crystal	space group	case	functional	cell volume per atom [Å³ per atom]
trigonal BaMg₂P₂O₈	P-3, no. 147	under biaxial strain of -1% in the (0001) plane	HSE	15.2